## Pd$_4$Yb$_3$ [R-3], neutral vacancy on the palladium sublattice (site 1 of 3), calculated in a cell of 28 atoms
r²SCAN results
remark: doubtful
density of states within about 0.4 eV of the Fermi level: 7.221 states/eV per atom

## CN$_2$NbZr$_2$ [P-3m1]
GGA-PBEsol results
density of states within about 0.4 eV of the Fermi level: 0.318 states/eV per atom